Calculated properties

monoclinic InPd₇Sb₂As₂ in C2/m, No. 12, neutral vacancy on the Pd sublattice (VPd) (6-fold site), 48-atom cell
functional: r2SCAN
average outward movement of the atoms coordinating the defect site: -0.024 Å
largest host-atom relaxation distance: 0.285 Å

rhombohedral ZnRu₄V₃ in R3̄m, No. 166, (112̄0) surface plane, 4.2 Å film
functional: HISS
electron work function: 4.74 eV

tetragonal SnGa₄In₃Ba₂ in P4̄m2, No. 115
functional: PBEsol
average DOS within approximately ±0.4 eV of the Fermi level: 0.338 states/eV per atom

orthorhombic Ga₃NPAs in Imm2, No. 44, (010) surface plane, 7.4 Å film
functional: mBEEF
E_vac − E_VBM: 4.95 eV

cubic IrRuMnNb in F4̄3m, No. 216
functional: PBEsol+SOC
total magnetic moment per atom: 1.18 Bohr magnetons per atom

rhombohedral BiBaO₃, Au-on-Bi substitution (AuBi) (site 2 of 2), 1 in 6
functional: HSE06
computed HOMO-LUMO gap: 0.866 eV

monoclinic InKP in C2/m, No. 12, Sr-on-K substitution (SrK), 1 in 12
functional: vdW-DF2
computed widest DOS gap near the Fermi level E_F: 0.397 eV
computed HOMO-LUMO gap: 0.000 eV

monoclinic GaBi₃O₆ in P2₁/c, No. 14
functional: r2SCAN
remark: doubtful
directional harmonic mean hole mass ⟨1/m_h*⟩⁻¹: 3.086 m_e

hexagonal NiTaGe in P6̄2m, No. 189, neutral vacancy on the Ni sublattice (VNi), 27-atom cell, from the pure elements
functional: HSE06
remark: doubtful: it includes the strain energy of another functional's geometry
formation energy: 1.49 eV

rhombohedral AlGa₄In₃N₈ in R3m, No. 160
functional: HSE03
computed widest DOS gap near the Fermi level E_F: 1.135 eV
computed HOMO-LUMO gap: 1.135 eV

Sc4AsSe3 in I4/mmm, Si substituting for As, 1 in 4
functional: PBEsol
substitution energy E_sub: 1.09 eV

monoclinic Sn₂CdPb₃Te₆ in Pm, No. 6, neutral vacancy on the Te sublattice (VTe) (next to 2 Cd, 2 Pb and 2 Sn), 24-atom cell
functional: optB88-vdW
average DOS within approximately ±0.4 eV of the Fermi level: 0.197 states/eV per atom

monoclinic BiSrAs in C2/c, No. 15, K-on-Sr substitution (KSr), 1 in 10
functional: HSE06
remark: doubtful
average DOS within approximately ±0.4 eV of the Fermi level: 0.265 states/eV per atom

tetragonal AgRuO₄ in I4₁/a, No. 88
functional: PBEsol
average volume per atom: 12.5 Å³/atom

tetragonal NiMgCaGe₂ in I4̄m2, No. 119, neutral vacancy on the Ni sublattice (VNi), 25-atom cell, from the pure elements
functional: r2SCAN
formation energy: 0.80 eV

tetragonal AlNiS₂ in I4̄2d, No. 122, (110) surface plane, 3.7 Å film
functional: mBEEF
E_vac − E_VBM: 5.51 eV

orthorhombic PdV₆Ta₂ in Immm, No. 71
functional: HSE06
average DOS within approximately ±0.4 eV of the Fermi level: 0.694 states/eV per atom
mixing enthalpy with respect to I4/mmm Ta₈Pd and I4/mmm V₈Pd: 12.56 meV/atom

α-AlTi₃C₂, Fe-on-Al substitution (FeAl), 1 in 8
functional: r2SCAN
substitution energy E_sub: 1.91 eV

monoclinic CdAg₂SiS₃Te in Cm, No. 8, (010) surface plane, 11.8 Å film
functional: r2SCAN
surface energy γ: 0.36 J m⁻²

tetragonal AuPd₁₄Nb in P4/mmm, No. 123
functional: r2SCAN
average DOS within approximately ±0.4 eV of the Fermi level: 1.022 states/eV per atom

La5Ru2Sn in Fmmm, Y substituting for La (4-fold site), 1 in 20
functional: HSE12s
average DOS within approximately ±0.4 eV of the Fermi level: 0.766 states/eV per atom

K2TeBr4I2 in I4/m, Bi substituting for Te, 1 in 4
functional: PBEsol
remark: doubtful
total magnetic moment per cell: 0.198 Bohr magnetons
maximum site-projected spin moment: 0.019 Bohr magnetons

orthorhombic Al₂Mo₂B₇C in Fmm2, No. 42, far pair
functional: HSE06
remark: doubtful: it includes the strain energy of another functional's geometry
pair association energy (negative favors association): -0.173 eV

In₃Rh₂, slab model of the (0001) surface, about 11 Å thick
functional: WC
average DOS within approximately ±0.2 eV of the Fermi level: 0.548 states/eV per atom